DFT results

According to r2SCAN, tetragonal Ti5PdPt2 [P-4m2] has an E_f of -0.76 eV per atom.
At the r²SCAN+rVV10 level, orthorhombic K4TlCl5 [Immm] shows an atomic volume of 30.7 Å^3/atom.
At the r2SCAN level, T-phase Mg3Mn2Al18 shows an average spin moment per Mn atom including induced moments of 1.79 μB.
At the r²SCAN shifted to the HSE06 gap + spin-orbit coupling level, monoclinic Li2U4W4O25 [C2/c] shows an energy at which direct absorption first reaches 1 per micrometre of 3.66 eV, a calculated offset of the absorption onset above the band gap of 0.15 eV, an energy at which direct absorption first reaches 10 per micrometre of 4.17 eV, a direct optical absorption coefficient α at λ = 589 nm of 0.00 per μm and an ideal solar cell efficiency for a 0.5 μm thick absorber with direct absorption only of 0.7 %.